{"compound": "Ni3Al2Si", "space_group": "P4/mmm, No. 123", "method": "r2SCAN", "density of states within about 0.2 eV of the Fermi level [states/eV per atom]": 0.321}
{"compound": "ZrCoGe2", "space_group": "P4/nmm, No. 129", "method": "r2SCAN", "density of states within about 0.2 eV of the Fermi level [states/eV per atom]": 0.444}
{"compound": "Ta2Ru2VN5", "space_group": "P-6m2, No. 187", "method": "SCAN", "density of states within about 0.2 eV of the Fermi level [states/eV per atom]": 0.614}
{"compound": "TiPdNiIn", "space_group": "F-43m", "method": "OFR2", "density of states within about 0.2 eV of the Fermi level [states/eV per atom]": 0.841, "mean Fermi velocity [10⁵ m/s]": 3.135}
{"compound": "FeCoAl2", "space_group": "Fm-3m, No. 225", "system": "at 10 GPa", "method": "PBEsol", "density of states within about 0.2 eV of the Fermi level [states/eV per atom]": 0.861, "mean Fermi velocity [10⁵ m/s]": 3.040, "shear modulus (Hill average) [GPa]": 146.1, "Young's modulus (Hill average) [GPa]": 363.5, "elastic constant C11 [GPa]": 385.6, "elastic constant C12 [GPa]": 161.9}
{"compound": "palladosilicide (Pd2Si)", "method": "revTPSS", "density of states within about 0.2 eV of the Fermi level [states/eV per atom]": 0.210}
{"compound": "TaNbRu", "space_group": "I4mm, No. 107", "method": "r2SCAN", "density of states within about 0.2 eV of the Fermi level [states/eV per atom]": 0.896, "mean Fermi velocity [10⁵ m/s]": 3.881}
{"compound": "AgZnBiO4", "space_group": "I-4", "method": "PBEsol", "density of states within about 0.2 eV of the Fermi level [states/eV per atom]": 0.302}
{"compound": "TaNiCuAl", "space_group": "F-43m, No. 216", "system": "on the lattice of TaIrCuAl", "method": "LDA", "density of states within about 0.2 eV of the Fermi level [states/eV per atom]": 0.495, "mean Fermi velocity [10⁵ m/s]": 4.277, "largest spin moment on one atom [μB]": 0.000}
{"compound": "SrMgSi3", "space_group": "I-4m2, No. 119", "method": "rSCAN", "density of states within about 0.2 eV of the Fermi level [states/eV per atom]": 0.285}
{"compound": "Ba2ErBiO6", "space_group": "Fm-3m", "system": "on the lattice of Ba2ErSbO6", "method": "r2SCAN", "density of states within about 0.2 eV of the Fermi level [states/eV per atom]": 0.491, "spin polarisation near the Fermi level [%]": -100, "largest spin moment on one atom [μB]": 2.932}
{"compound": "NbAlN2", "space_group": "P3m1, No. 156", "method": "MS-PBEl", "density of states within about 0.2 eV of the Fermi level [states/eV per atom]": 0.448, "mean Fermi velocity [10⁵ m/s]": 3.113}
{"compound": "LaIrGa5", "space_group": "P4/mmm", "method": "PBEsol", "density of states within about 0.2 eV of the Fermi level [states/eV per atom]": 0.314, "shear modulus (Hill average) [GPa]": 57.47, "Young's modulus (Hill average) [GPa]": 143.8, "elastic constant C11 [GPa]": 187.8, "elastic constant C12 [GPa]": 38.45, "elastic constant C13 [GPa]": 60.12}
{"compound": "Mn2CoZn", "space_group": "P4mm, No. 99", "method": "TPSS", "density of states within about 0.2 eV of the Fermi level [states/eV per atom]": 1.162, "mean Fermi velocity [10⁵ m/s]": 1.630, "spin polarisation near the Fermi level [%]": -2.83, "largest spin moment on one atom [μB]": 3.341}
{"compound": "VZn3Cu2", "space_group": "P4/mmm, No. 123", "method": "WC", "density of states within about 0.2 eV of the Fermi level [states/eV per atom]": 0.437}
{"compound": "RuS2", "space_group": "P42/mnm, No. 136", "method": "HSE06", "density of states within about 0.2 eV of the Fermi level [states/eV per atom]": 0.265}